1. CuNiO2 [Pmmm]: HISS computed band gap 0.00 eV; vs experiment: CuNiO2 (phase not stated): band gap 2.4 eV (sol-gel film, grain size 115 nm)
2. hcp Co [P63/mmc]: GGA-PBEsol unit cell dimension a 2.452 Å, c-axis lattice parameter 3.961 Å, density 9.489 g/cm^3, nearest-neighbor distance averaged over all atoms 2.435 Å; vs experiment: a = 2.507, c = 4.069 Å (hcp, 298 K), density 8.9 g/cm³ (α, hcp, 293 K)
3. WO2 (tungsten(IV) oxide) [Pbcn], on the lattice of SnO2: GGA-PBEsol D(E) averaged from about 0.4 eV below to about 0.4 eV above E_F 0.469 states/eV per atom
4. CdZn4Se3Te2 [Cm]: DFT-LDA computed smallest direct gap 0.497 eV